DFT results

With r2SCAN shifted to the HSE06 gap, we obtain for Li7SbO6 (P1) an onset of direct absorption at 1 per μm of 5.83 eV, a calculated onset above band gap of 0.20 eV, an onset of direct absorption at 10 per μm of 6.32 eV, a direct absorption at 589 nm of 0.00 per μm and an efficiency of an ideal solar cell 0.5 μm thick by direct absorption of 0.0 %.
Calculations on Ir<sub>2</sub>FeSr<sub>6</sub>O<sub>12</sub> (#12) with r2SCAN+U yield a bulk modulus of 139 GPa.
With r²SCAN, we obtain for CeLi<sub>2</sub>NaSb<sub>2</sub> (#164) a nearest neighbours (Li–Sb) of 2.81 Å, a nearest neighbours (Na–Li) of 2.97 Å and a nearest neighbours (Ce–Sb) of 3.31 Å.
Calculations on rocksalt GdSb with r2SCAN+rVV10 yield a sizes of spin moments (with spin-orbit coupling, Gd) of 7.06 μB.